First-principles data

Within PET-OMat-S (machine-learned potential), the point defect V_Co[0] in Rh3Co intermetallic in P6_3/mmc, hexagonal (Co-rich case, periodic cell with 24 atoms) is found to have a ΔEf of 1.4 eV.